Calculated properties

## non-crystalline Ta0.63Ti0.37O2.315
r2SCAN+rVV10 results
remark: a learned potential made the glass
density: 6.44 g/cm³

## non-crystalline Si0.65Na0.22Ba0.13O1.54
r2SCAN+rVV10 results
remark: a learned potential made the glass
density: 2.851 g/cm³
Young's modulus: 50.341 GPa
mean coordination of the cations: 4.611
mean bond length: 2.044 Å
formation energy: -2.928 eV/atom